With r²SCAN, we obtain for Ag3Al5 (Pmmm) (on the lattice of Ag3Sn5) a D(E) averaged from about 0.2 eV below to about 0.2 eV above E$_{F}$ of 0.410 states/eV per atom.
With r²SCAN, we obtain for Li$_{4}$Lu (I4/m) a D(E) averaged from about 0.2 eV below to about 0.2 eV above E$_{F}$ of 0.584 states/eV per atom, a Voigt–Reuss–Hill shear modulus of 9.95 GPa, a VRH-averaged elastic modulus E of 25.59 GPa, an elastic constant C$_{11}$ of 34.54 GPa, an elastic constant C$_{12}$ of 8.34 GPa and an elastic constant C$_{13}$ of 15.78 GPa.
Calculations on HfSc2Pt2Ag3 (Amm2) (at 5 GPa) with OFR2 yield a D(E) averaged from about 0.2 eV below to about 0.2 eV above E$_{F}$ of 0.549 states/eV per atom.
Calculations on ZnCo$_{3}$Y$_{4}$ (Pmm2) with PBEsol yield a D(E) averaged from about 0.2 eV below to about 0.2 eV above E$_{F}$ of 1.046 states/eV per atom, a spin polarization around the Fermi energy of -23.20 % and a largest on-site spin moment of 0.750 Bohr magnetons.
Calculations on rutile NbO$_{2}$ with optB86b-vdW yield a D(E) averaged from about 0.2 eV below to about 0.2 eV above E$_{F}$ of 0.491 states/eV per atom.
With LDA, we obtain for Fe2PdNi5 (Pmmm) a D(E) averaged from about 0.2 eV below to about 0.2 eV above E$_{F}$ of 0.754 states/eV per atom, a spin polarization around the Fermi energy of -59.81 % and a largest on-site spin moment of 2.805 Bohr magnetons.
Calculations on Mn2CoIn (F-43m) with LDA (remark: doubtful) yield a D(E) averaged from about 0.2 eV below to about 0.2 eV above E$_{F}$ of 0.496 states/eV per atom, an avg. Fermi velocity v$_{F}$ of 1.680 10⁵ m/s, a spin polarization around the Fermi energy of 37.48 % and a largest on-site spin moment of 2.824 Bohr magnetons.
Calculations on Ga$_{4}$Cu$_{2}$VZr (P4mm) (+1.5% uniaxial strain along [100]) with r²SCAN yield a D(E) averaged from about 0.2 eV below to about 0.2 eV above E$_{F}$ of 0.506 states/eV per atom, an E$_{strain}$ of 1.603 meV atom⁻¹ and an applied uniaxial stress (σ > 0 for tension) of 2.258 GPa.
With HSE06, we obtain for SbAsSe (P4/nmm) a D(E) averaged from about 0.2 eV below to about 0.2 eV above E$_{F}$ of 0.289 states/eV per atom.
Calculations on CuIr$_{5}$ (P4/mmm) with r²SCAN yield a D(E) averaged from about 0.2 eV below to about 0.2 eV above E$_{F}$ of 0.894 states/eV per atom, a Voigt–Reuss–Hill shear modulus of 180.2 GPa, a VRH-averaged elastic modulus E of 454.9 GPa, an elastic constant C$_{11}$ of 623.8 GPa, an elastic constant C$_{12}$ of 165.7 GPa and an elastic constant C$_{13}$ of 221.8 GPa.
Calculations on Al2Zr2TeSe (P4mm) (-1% biaxial strain in the (110) plane) with r²SCAN yield a D(E) averaged from about 0.2 eV below to about 0.2 eV above E$_{F}$ of 0.649 states/eV per atom, an E$_{strain}$ of 0.717 meV atom⁻¹ and a mean biaxial stress (tension positive) of 0.077 GPa.
With PBEsol, we obtain for YSc4Ru5 (P4/mmm) (remark: doubtful) a D(E) averaged from about 0.2 eV below to about 0.2 eV above E$_{F}$ of 0.981 states/eV per atom.
With PBEsol, we obtain for NiRhPdGa (F-43m) a D(E) averaged from about 0.2 eV below to about 0.2 eV above E$_{F}$ of 1.146 states/eV per atom, an avg. Fermi velocity v$_{F}$ of 1.722 10⁵ m/s, a spin polarization around the Fermi energy of -61.16 %, a largest on-site spin moment of 0.541 Bohr magnetons, a magnetocrystalline anisotropy energy (MAE, easy axis positive) of 0.000 meV atom⁻¹ and a uniaxial magnetocrystalline anisotropy constant K$_{u}$ (positive for easy axis) of 0.000 MJ/m³.
With PBEsol, we obtain for CuNiPdY$_{3}$Si$_{3}$ (P$\bar{6}$) (+2.4% biaxial strain in the (0001) plane, other dimensions held) a D(E) averaged from about 0.2 eV below to about 0.2 eV above E$_{F}$ of 0.328 states/eV per atom, an E$_{strain}$ of 14.22 meV atom⁻¹ and a mean biaxial stress (tension positive) of 5.238 GPa.
With optB88-vdW, we obtain for Ga$_{2}$Ni$_{2}$Sr (Fddd) a D(E) averaged from about 0.2 eV below to about 0.2 eV above E$_{F}$ of 0.567 states/eV per atom.
With PBEsol, we obtain for NiCo$_{3}$Ti$_{2}$SiGe$_{3}$ (P1) a D(E) averaged from about 0.2 eV below to about 0.2 eV above E$_{F}$ of 0.760 states/eV per atom.
With r²SCAN, we obtain for HfFe3PtNi (Pmm2) (at 2.5 GPa) a D(E) averaged from about 0.2 eV below to about 0.2 eV above E$_{F}$ of 0.631 states/eV per atom, a spin polarization around the Fermi energy of -38.15 % and a largest on-site spin moment of 2.945 Bohr magnetons.
With HSE06, we obtain for La6Co2Pt (P-31m) a D(E) averaged from about 0.2 eV below to about 0.2 eV above E$_{F}$ of 0.656 states/eV per atom.
With PBEsol, we obtain for GaMo (Pnma) a D(E) averaged from about 0.2 eV below to about 0.2 eV above E$_{F}$ of 1.001 states/eV per atom and an energy per atom referenced to the I41/amd structure of -12.05 meV atom⁻¹.
With r²SCAN, we obtain for RhCo$_{7}$ (I4/mmm) a D(E) averaged from about 0.2 eV below to about 0.2 eV above E$_{F}$ of 0.909 states/eV per atom, a spin polarization around the Fermi energy of -69.97 % and a largest on-site spin moment of 2.014 Bohr magnetons.
Calculations on Cu$_{2}$Pt$_{2}$IrCo (C2/m) with PBEsol yield a D(E) averaged from about 0.2 eV below to about 0.2 eV above E$_{F}$ of 1.063 states/eV per atom, a spin polarization around the Fermi energy of -46.35 % and a largest on-site spin moment of 1.844 Bohr magnetons.
With BEEF-vdW, we obtain for Ru$_{3}$AgNiRh (Amm2) a D(E) averaged from about 0.2 eV below to about 0.2 eV above E$_{F}$ of 1.683 states/eV per atom.
With LAK, we obtain for TiAg2Al (P4/mmm) a D(E) averaged from about 0.2 eV below to about 0.2 eV above E$_{F}$ of 0.479 states/eV per atom, an avg. Fermi velocity v$_{F}$ of 6.180 10⁵ m/s and a largest on-site spin moment of 0.952 Bohr magnetons.
With r²SCAN+D3(BJ), we obtain for PtTaSe$_{3}$Te (Cm) a D(E) averaged from about 0.2 eV below to about 0.2 eV above E$_{F}$ of 0.553 states/eV per atom.